Calculated properties

According to DFT-PBEsol, orthorhombic ordered PtGe₀.₅Si₀.₅ (space group Pmma) (remark: doubtful: it includes the strain energy of another functional's geometry) has an E_form of -0.53 eV atom⁻¹. According to DFT-PBE, orthorhombic ordered AlAs₀.₂₅P₀.₅Sb₀.₂₅ (space group Amm2) has an E_form of -0.42 eV atom⁻¹. At the DFT-r2SCAN level, MgCdZn4O6 (space group Cm) (remark: doubtful: it includes the strain energy of another functional's geometry) shows an E_form of -1.77 eV atom⁻¹. According to DFT-PBE, tetragonal ordered ZrGe₀.₅Si₀.₅O₄ (space group I4̄) (remark: doubtful: it includes the strain energy of another functional's geometry) has an E_form of -2.75 eV atom⁻¹. According to DFT-PBE, wolframite-type MgWO4 (space group P2/c) has an E_form of -2.45 eV atom⁻¹. Experimentally, it has a formation enthalpy of -1533.9 kJ/mol (monoclinic, 298 K). According to DFT-r2SCAN, a two-dimensional crystal of BiSbSeTe₂ has an E_form of -0.25 eV atom⁻¹. According to DFT-r2SCAN, SnPbSi2Ge4 (space group I-4) has an E_form of 0.10 eV atom⁻¹. At the PET-OMAD-S (machine-learned potential) level, orthorhombic NbScSi₂ (space group Pmc2₁) shows an E_form of -0.81 eV atom⁻¹. At the PET-OMAD-S (machine-learned potential) level, CsPbBr2Cl (space group P4/mmm) shows an E_form of -1.44 eV atom⁻¹. According to SevenNet-l3i5 (machine-learned potential), rhombohedral ordered ScIn₀.₅Ga₀.₅O₃ (space group R3) has an E_form of -2.57 eV atom⁻¹. According to DFT-PBEsol, trigonal ordered Sc₀.₅In₀.₅N (space group P3m1) (remark: doubtful: it includes the strain energy of another functional's geometry) has an E_form of -0.89 eV atom⁻¹. At the DFT (LDA) level, AsSbSTe2 (space group C2/m) shows an E_form of -0.14 eV atom⁻¹. According to revPBE+D3(BJ), rhombohedral LaGaO3 (space group R-3c) (remark: doubtful: it includes the strain energy of another functional's geometry) has an E_form of -2.77 eV atom⁻¹. According to DFT (LDA), rhombohedral ordered In₀.₅Ga₀.₅AlO₃ (space group R3) has an E_form of -2.67 eV atom⁻¹. At the rev-vdW-DF2 level, orthorhombic AlBGaN₄Sc (space group Aem2) (remark: doubtful: it includes the strain energy of another functional's geometry) shows an E_form of -1.16 eV atom⁻¹. According to DFT-PBEsol, rhombohedral AsCdPSn (space group R3m) has an E_form of 0.01 eV atom⁻¹. According to MACE-MPA-0 (machine-learned potential), tetragonal O₆PbSi₂Sr (space group P4/mmm) has an E_form of -2.38 eV atom⁻¹. At the r²SCAN+rVV10 level, orthorhombic ordered Ta₀.₂₅Nb₀.₇₅As₀.₅P₀.₅ (space group Pmm2) (remark: doubtful: it includes the strain energy of another functional's geometry) shows an E_form of -0.91 eV atom⁻¹. According to PBE+D3(BJ), a two-dimensional crystal of monoclinic As₂Te₃ (arsenic telluride) (space group C2/m) (number of layers: 1) has an E_form of 0.13 eV atom⁻¹. According to vdW-DF, a two-dimensional crystal of monoclinic S₄SnTi (space group P2/m) (number of layers: 1) has an E_form of -0.89 eV atom⁻¹. According to DFT-r2SCAN, wolframite-type scandium tantalate has an E_form of -3.49 eV atom⁻¹. At the DFT-PBE level, ferroelectric lithium niobate (remark: doubtful: it includes the strain energy of another functional's geometry) shows an E_form of -2.54 eV atom⁻¹. Measurements on it find a formation enthalpy of -1338 kJ/mol. According to MACE-MPA-0 (machine-learned potential), a two-dimensional crystal of monoclinic CdO₆Sn₅ (space group Pm) (number of layers: 1) (remark: doubtful: it includes the strain energy of another functional's geometry) has an E_form of -1.28 eV atom⁻¹. According to DFT-PBE, tetragonal scheelite bismuth vanadate (space group I4₁/a) (remark: doubtful: it includes the strain energy of another functional's geometry) has an E_form of -1.99 eV atom⁻¹. According to PBEsol+D3, monoclinic ordered SnS₀.₅Se₁.₅ (space group Pm) (remark: doubtful: it includes the strain energy of another functional's geometry) has an E_form of -0.40 eV atom⁻¹. According to DFT-PBEsol, tetragonal As₂CaFeMn (space group I4̄m2) has an E_form of -0.56 eV atom⁻¹. According to r²SCAN+D3(BJ), monoclinic GaIn₂N₄Y (space group Cm) has an E_form of -0.60 eV atom⁻¹. At the DFT (LDA) level, a sheet of Ge2PBr (space group Pmn21) (1 layer) (remark: doubtful: it includes the strain energy of another functional's geometry) shows an E_form of -0.26 eV atom⁻¹. According to DFT-PBEsol, trigonal Ga₄In₈NPSb₁₀ (space group P3m1) has an E_form of 0.01 eV atom⁻¹. According to vdW-DF-cx, a two-dimensional crystal of monoclinic Nb₂Se₆Ta (space group C2/m) (number of layers: 1) (remark: doubtful: it includes the strain energy of another functional's geometry) has an E_form of -0.75 eV atom⁻¹. According to BLYP, monoclinic Cd₃Ga₂O₈Sn (space group Cm) has an E_form of -1.56 eV atom⁻¹. According to DFT-PBEsol, rhombohedral C₂TaTi (space group R3̄m) has an E_form of -0.85 eV atom⁻¹.